Computed values

Q: What does RPBE on rescaled rev-vdW-DF2 geometries give for atomic Cl on the ferromagnetic Ni(111) surface (2.1 Cl atoms/nm², most stable site) (remark: the same calculation in rev-vdW-DF2 missed its lab check on pure metals)?
A: The adsorption energy (Cl taken from gaseous HCl minus ½ H2, negative if exothermic) is -0.91 eV.

Task: estimate the r²SCAN+rVV10 on rescaled rev-vdW-DF2 geometries result for the B adsorbate on a stepped Rh(211) slab (1.4 B atoms/nm², most stable site) (remark: the same calculation in rev-vdW-DF2 missed its lab check on pure metals; the slab may have a lower magnetic state).
Answer: adsorption energy (B taken from gaseous BH3 minus 3/2 H2, negative if exothermic) -2.23 eV

Q: What does ωB97M-V//r²SCAN+rVV10 give for the reaction InCH3(g) → InCH3* (adsorption of a growth species) on clean (111)A surface of GaAs with 2×2 reconstruction (1.66 nm² cell) (remark: not checked against measurements)?
A: The adsorption energy (negative if bound) is -0.84 eV.

Task: estimate the ωB97M-V//r²SCAN+rVV10 result for the reaction GaH(g) → GaH* (adsorption of a growth species) on hydrogen-terminated GaN(000-1) surface (H on three top atoms in four, 1.05 nm² cell) (remark: not checked against measurements).
Answer: adsorption energy (negative if bound) -1.44 eV

Q: What does RPBE on rescaled rev-vdW-DF2 geometries give for S(ads) on the Ru (10-10) facet (1.4 S atoms/nm², most stable site) (remark: the same calculation in rev-vdW-DF2 missed its lab check on pure metals)?
A: The adsorption energy (S taken from gaseous H2S minus H2, negative if exothermic) is -2.25 eV.

Q: What does r²SCAN+rVV10 give for the reaction P2(g) → P2* (adsorption of a growth species) on InAs(110) surface without adsorbates (1.57 nm² cell) (remark: not checked against measurements)?
A: The adsorption energy (negative if bound) is -0.92 eV.

Task: estimate the HSE06-D3(BJ) on r²SCAN+rVV10 geometries result for one He atom on free-standing graphene with a four-atom hole (one C and its three neighbours) (remark: r2SCAN+rVV10 missed its lab check on the few such cases measured).
Answer: adsorption energy (in its physisorption well, negative if bound) -0.016 eV

Task: estimate the BEEF-vdW on rescaled rev-vdW-DF2 geometries result for atomic Cl on the Al-terminated γ-TiAl(110) surface (indices of the four-atom cell, 1.5 Cl atoms/nm², most stable site) (remark: the same calculation in rev-vdW-DF2 missed its lab check on pure metals).
Answer: adsorption energy (Cl taken from gaseous HCl minus ½ H2, negative if exothermic) -1.32 eV

Task: estimate the r²SCAN+rVV10 on rescaled rev-vdW-DF2 geometries result for S(ads) on the Pd (111) facet (1.7 S atoms/nm², most stable site) (remark: the same calculation in rev-vdW-DF2 missed its lab check on pure metals).
Answer: adsorption energy (S taken from gaseous H2S minus H2, negative if exothermic) -2.01 eV

Q: What does RPBE-D3(0) on r²SCAN+rVV10 geometries give for one NH<sub>3</sub> molecule on suspended monolayer hexagonal BN with a 13-atom hole of the three rings around one B whose 9 rim atoms are each passivated by one H (remark: r2SCAN+rVV10 missed its lab check on the few such cases measured)?
A: The adsorption energy (in its physisorption well, negative if bound) is -0.320 eV.

Task: estimate the HSE06-D3(BJ)//r²SCAN+rVV10 result for the reaction AlCH3(g) → AlCH3* (adsorption of a growth species) on clean AlN(000-1) with a 2×2 Al-adatom reconstruction (1.00 nm² cell) (remark: not checked against measurements).
Answer: adsorption energy (negative if bound) -4.39 eV

Task: estimate the RPBE-D3(0) on r²SCAN+rVV10 geometries result for one Ne atom on free-standing monolayer 1H-WS2 with a vacancy of one W and three of its S neighbours (cut from the upper face) (remark: r2SCAN+rVV10 missed its lab check on the few such cases measured; the defect has reconstructed, with an atom moved to another site).
Answer: adsorption energy (in its physisorption well on the upper side, negative if bound) -0.058 eV and adsorption energy (in its physisorption well on the way out below, negative if bound) -0.062 eV